Computed values

GaAlSb2 in P-4m2, interstitial Ta, an ordered alloy by r2SCAN+rVV10 with HSE06 band edges (remark: a lower state may be missing; spin-orbit coupling matters here, and is left out; less sure for a partly filled d or f shell) -> transition level above valence band (+2/+1) 0.48 eV, transition level below conduction band (+2/+1) 0.61 eV, transition level above valence band (+1/0) 0.80 eV, transition level below conduction band (+1/0) 0.29 eV